First-principles data

Formula & Symmetry & System & Method & Substitution energy [eV] \\
\hline
titanium disilicide & P3212, No. 153 & Zr on the Ti site (ZrTi), 1 in 9 & PET-MAD-S 1.6 (machine-learned potential) & 0.33 \\